Within DFT (r2SCAN), VAu₂ intermetallic (Immm) is found to have a volume dependence of the magnetic moment, ∂ln m/∂ln V of 0.98 and a bulk modulus B of 139 GPa.
Within DFT (r2SCAN), VMn2Co5 (I4/mmm) is found to have a volume dependence of the magnetic moment, ∂ln m/∂ln V of 0.78 and a bulk modulus B of 166 GPa.